crystal  space group  method  remark  result
CuMg2AlSe4  I-42m, No. 121  DFT (r2SCAN)  signs depend on the cell's orientation  r63 0.19 pm/V; r41 -0.10 pm/V
Al5As3S3  Pmm2, No. 25  DFT (r2SCAN)  signs depend on the cell's orientation  r51 -1.22 pm/V; r23 1.17 pm/V; r42 1.04 pm/V; r13 -0.96 pm/V; r33 -0.35 pm/V